Simulation summary

a single W adatom on Ir(110) by PBEsol (remark: the same calculation in r2SCAN+rVV10 missed its lab check on barriers) -> activation energy for adatom hopping in the second easiest direction 2.197 eV, exchange diffusion barrier with a surface atom 0.894 eV